When the recoil ejection of Ir from the surface of clean (111)-oriented iridium surface (outermost Ir atom (9 Ir–Ir bonds to the surface) given a recoil energy of 9.783 eV along the outward normal, 0.76 nm² cell, 0 K, single trajectory) is calculated with r2SCAN molecular dynamics, the magnetisation integrated within the Ir's atomic spheres at t = 16.89 fs is 0.00 μ_B, the magnetisation integrated within the Ir's atomic spheres at t = 35.63 fs is 1.40 μ_B, the magnetisation integrated within the Ir's atomic spheres at t = 52.81 fs is 1.68 μ_B, the magnetisation integrated within the Ir's atomic spheres at t = 76.56 fs is 1.88 μ_B, the magnetisation integrated within the Ir's atomic spheres at t = 106.38 fs is 2.08 μ_B and the magnetisation integrated within the Ir's atomic spheres at t = 142.19 fs is 2.33 μ_B.